Pd15AuIn4 (P4/mmm); r²SCAN+rVV10; density of states within about 0.4 eV of the Fermi level 0.752 states/eV per atom
LaGa2Al4 (Cmmm), (100)-oriented surface, 8.5 Å film; DFT (r2SCAN); surface energy 0.9 J/m²
AuCu2NiSn2 (C2/m), (100)-oriented surface, 13.0 Å film; hybrid DFT (HSE06); calculated band gap 0.0 eV
Cd5Hg3Se2Te6 (Pmm2), P-for-Te substitution (site 2 of 4), 1 in 12; DFT (PBEsol); substitution energy 1.2 eV